First-principles data

When NbVSi2 (Pmmm) is calculated with PET-MAD-S 1.6 (machine-learned potential), the volume per atom is 14.4 Å3/atom.